Computed values

Compound & System & Theory & Remark & Quadrupole coupling C_Q of ¹⁷O [MHz] & Field-gradient asymmetry η \\
\hline
InGaZnO$_{4}$ (amorphous, quench rate = 3 K/ps) & O atom (of a hydroxyl; neighbours Ga at 1.95 Å (which has 5 O), In at 2.14 Å (6 O); H at 0.982 Å; 0.98 Å from the defect) at interstitial H (charge +1; as a hydroxyl; nearest metals Ga at 2.3 Å, Ga at 2.7 Å, In at 2.8 Å, Zn at 2.9 Å and In at 3.0 Å) & DFT-r2SCAN & such values missed their lab check; a learned potential made the glass; includes a lasting rearrangement of the glass; the sign means little, as η is near 1 & 5.63 & 0.98 \\